Calculated properties

compound & system & method & remark & result \\
\hline
bare Si(100) slab with p(2×2) dimer buckling & I atom (bonded to Ti, and to Si of the surface; one of 3 alike) of intact adsorbed TiI4, 0.85 nm⁻² coverage & r2SCAN ΔSCF on r2SCAN+rVV10 geometries & not checked against measurements; at best metastable, as a reacted form is lower; less sure, as electrons probably drifted into a level that the hole pulls down & core-level I 3d5/2 binding-energy shift (relative to I bonded to Ti in gaseous titanium tetraiodide) -1.00 eV; final-state (screening) part of the I 3d5/2 shift (relative to I bonded to Ti in gaseous titanium tetraiodide) -1.70 eV \\
bare Cu(100) & I atom (bonded to 4 Cu of the surface; one of 2 alike) of reacted SiH2I2 (split into SiH2 (on Cu) and 2 × I (on Cu)), coverage 0.99 per nm² & PBEsol ΔSCF on r2SCAN+rVV10 geometries & not checked against measurements; other products may be lower & I 3d5/2 binding energy shift relative to I bonded to Si in gas-phase SiH$_{2}$I$_{2}$ (work function of the adsorbate-free surface added) -2.32 eV \\
clean (0001)-oriented α-Al$_{2}$O$_{3}$ surface & I atom (bonded to Ti) of intact adsorbed TiI4, 0.73 nm⁻² coverage & HSE06 ΔSCF on r2SCAN+rVV10 geometries & not checked against measurements; partly dissociated, with a bond stretched by over 18%; at best metastable, as a reacted form is lower; less sure, as electrons probably drifted into a level that the hole pulls down & core-level I 3d5/2 binding-energy shift (relative to I bonded to Ti in gaseous titanium tetraiodide) -2.13 eV \\
bare GaN(10-10) & I atom (bonded to Si, and to Ga of the surface; one of 2 alike) of intact adsorbed SiH2I2, coverage 1.01 per nm² & HSE06 ΔSCF on r2SCAN+rVV10 geometries & not checked against measurements; at best metastable, as a reacted form is lower & I 3d5/2 core-level shift (CLS) from the line of I bound to Si in gas-phase SiH$_{2}$I$_{2}$ -0.21 eV \\